r2SCAN predicts that N substituting for C (next to 2 Ge and 2 Sn) in SnGe5C2 in Cm (1 in 8) has a mean density of states in a window of roughly ±0.4 eV centred on EF of 0.133 states/eV per atom.

MS-B86bl predicts that face-centered cubic Ir has a mean density of states in a window of roughly ±0.4 eV centred on EF of 0.888 states/eV per atom.

PBEsol predicts that CoUBa2S6 in No. 225 has a mean density of states in a window of roughly ±0.4 eV centred on EF of 0.629 states/eV per atom, an electron spin polarization in an energy window around EF of 53.99 % and a largest local magnetic moment (spin contribution) of 0.566 Bohr magnetons.

HSE06 predicts that InCu in No. 12 has a mean density of states in a window of roughly ±0.4 eV centred on EF of 0.201 states/eV per atom.

HSE06 predicts that a neutral vacancy on the platinum sublattice in PtIrSi in No. 216 (supercell size: 48 atoms) has a mean density of states in a window of roughly ±0.4 eV centred on EF of 0.276 states/eV per atom.

PBEsol gives a tantalum-on-hafnium substitution in MnCr3Hf2 in No. 166 (1 of 8 replaced) a mean density of states in a window of roughly ±0.4 eV centred on EF of 0.885 states/eV per atom.

BEEF-vdW predicts that NbVMo6 in P4/mmm has a mean density of states in a window of roughly ±0.4 eV centred on EF of 0.571 states/eV per atom.

PBEsol predicts that Zn2Cr3O8 in C2/m has a mean density of states in a window of roughly ±0.4 eV centred on EF of 0.492 states/eV per atom, an electron spin polarization in an energy window around EF of 99.99 % and a largest local magnetic moment (spin contribution) of 1.861 Bohr magnetons.

r2SCAN+SOC predicts that a neutral Au vacancy in Mg2Pd4AuBi in R-3m (32-atom cell) has a mean density of states in a window of roughly ±0.4 eV centred on EF of 0.380 states/eV per atom.

HSE06 gives a neutral He interstitial in Hf4GePN2 in P-6m2 (32-atom cell) a mean density of states in a window of roughly ±0.4 eV centred on EF of 0.252 states/eV per atom.

PBEsol gives a germanium-on-iridium substitution in L10 IrV (1 of 16 replaced) a mean density of states in a window of roughly ±0.4 eV centred on EF of 0.971 states/eV per atom.

rVV10 predicts that an antimony-on-selenium substitution in 2H-NbSe2 (1 of 36 replaced) (remark: doubtful: the cells may differ in a second way, such as a distortion that only some of them made, so their differences needn't come from the stated change) has a mean density of states in a window of roughly ±0.4 eV centred on EF of 0.748 states/eV per atom.

LDA gives In3Zn2 in No. 194 a mean density of states in a window of roughly ±0.4 eV centred on EF of 0.372 states/eV per atom.

HISS predicts that a tellurium-on-phosphorus substitution (9-fold site) in Pd2P in No. 36 (Te doping level: 8.33%) has a mean density of states in a window of roughly ±0.4 eV centred on EF of 0.234 states/eV per atom.

PBEsol predicts that Pb substituting for Mo (next to 8 Mo) in W3Mo5 in Im-3m (1 in 20) has a mean density of states in a window of roughly ±0.4 eV centred on EF of 0.546 states/eV per atom.

HISS predicts that a neutral Ca-on-Cu antisite (4-fold site) in Ca2Cu3ZnGe4 in P-4m2 (30-atom cell) has a mean density of states in a window of roughly ±0.4 eV centred on EF of 0.253 states/eV per atom.